r2SCAN meta-GGA gives gallium dissolved at low concentration in tetragonal Cr3Si4 in I4/mmm, No. 139 a heat of solution of Ga of 0.46 eV, a heat of solution of Ga at saturation of 0.56 eV, a change of volume by one atom of Ga of 2.4 Å³ and an excess of the heat at saturation over that from the element of 0.10 eV.

r2SCAN meta-GGA gives gallium dissolved at low concentration in C40 niobium digermanide a heat of solution of Ga of -0.26 eV, a heat of solution of Ga at saturation of -0.07 eV, a change of volume by one atom of Ga of 0.2 Å³ and an excess of the heat at saturation over that from the element of 0.18 eV.

r2SCAN meta-GGA predicts that gallium dissolved at low concentration in orthorhombic Ir2Si in Pnma, No. 62 has a heat of solution of Ga of -0.95 eV, a heat of solution of Ga at saturation of -0.09 eV and a change of volume by one atom of Ga of 1.6 Å³.